First-principles data

formula, symmetry, theory, magnetic moment [μB/atom]
Na3MgPd2Hg4, P4/mbm, PBEsol, 0.0